Calculated properties

Q: What does DFT (r2SCAN) give for CaZn(SO4)2 (C2/m)?
A: The elastic constant C11 is 94.2 GPa, the elastic constant C12 is 37.9 GPa, the elastic constant C13 is 29.2 GPa, the elastic constant C22 is 164 GPa, the elastic constant C23 is 60.3 GPa and the elastic constant C33 is 102 GPa.